zinc oxide by r2SCAN+rVV10 → computed band gap 1.19 eV [experiment: band gap 3.35 eV (300 K)]
Zr₄Sb₂O₁₃ [P1, No. 1] by DFT (r2SCAN) → computed band gap 2.72 eV